Task: estimate the r²SCAN result for the (110) surface of spinel MgGa2O4 (space group Fd-3m) (ending in half a plane of O over half a plane of Ga, half a plane of O and MgGaO2).
Answer: calculated band gap at the surface 2.98 eV

Q: What does r²SCAN give for a (100) slab of triclinic SbO(SO4) (space group P-1, triclinic) (outermost layer O, subsurface S, O, 2 O and O)?
A: The calculated band gap at the surface is 2.22 eV.

Task: estimate the r²SCAN result for trigonal SrBi2O6(0001) surface (space group P-31m, trigonal) (outermost layer half a layer of Sr, subsurface 3 O).
Answer: calculated band gap at the surface 1.64 eV

Task: estimate the r²SCAN result for hexagonal La3AuSiS7(11-20) surface (space group P63, hexagonal) (outermost layer La, subsurface S, La and 2 S).
Answer: calculated band gap at the surface 1.12 eV

Q: What does r²SCAN give for orthorhombic Mg3MoN4(110) surface (space group Pmn21, orthorhombic) (outermost layer Mg, subsurface N and Mg)?
A: The calculated band gap at the surface is 3.35 eV.

Task: estimate the r2SCAN+rVV10 result for the (010) surface of CsP7 (space group Pbcm) (ending in P over 2 P).
Answer: calculated band gap at the surface 1.40 eV

Q: What does r2SCAN+rVV10 give for monoclinic AgNb2PS10(110) surface (space group C2/c, monoclinic) (outermost layer S, subsurface AgS3, P, Ag and S)?
A: The calculated band gap at the surface is 1.55 eV.

Task: estimate the r2SCAN+rVV10 result for rhombohedral Zn2P2Se6(10-11) surface (space group R-3, rhombohedral) (outermost layer Se, subsurface Zn).
Answer: calculated band gap at the surface 1.67 eV